Computed values

Task: estimate the HSE06 result for orthorhombic Ga2Al3CuO8 (#44) (remark: doubtful: it includes the strain energy of another functional's geometry).
Answer: energy of mixing from CuGa5O8 and CuAl5O8 in the F-43m structure 27.77 meV/atom